First-principles data

formula & space group & case & theory & remark & γ$_{surf}$ [J/m²] \\
\hline
Ni4Zn2AlGe & Pmmm & (112) surface, no spin & DFT-r2SCAN & - & 1.40 \\
SnInScZnO$_{6}$(10$\bar{1}$4) slab & No. 146 & - & DFT-r2SCAN & may be polar & 1.63 \\
In$_{5}$Pd$_{5}$Ni$_{10}$N$_{3}$(101) slab & No. 123 & spin-restricted & DFT-r2SCAN & - & 1.44 \\
TiFe$_{2}$SrBa$_{2}$O$_{8}$(201) slab & No. 123 & - & r2SCAN+U & - & 1.09 \\
Re3As7 & Im-3m & (411) surface & r2SCAN+rVV10 & - & 1.22 \\
InZn$_{4}$K$_{7}$Se$_{8}$(10$\bar{1}$) slab & No. 6 & - & DFT-r2SCAN & - & 0.24 \\
Re$_{2}$W$_{3}$Ta$_{2}$Sc$_{2}$(0001) slab & No. 164 & - & r2SCAN+rVV10 & - & 3.04 \\
CaSi$_{2}$S$_{5}$(010) slab & No. 12 & - & DFT-r2SCAN & perhaps lowered by a distortion & 0.23 \\